First-principles data

orthorhombic Pt5Zn3 in Cmmm, -1% uniaxial strain along [001] | MACE-MPA-0 (machine-learned potential) | volume per atom 14.8 A^3/atom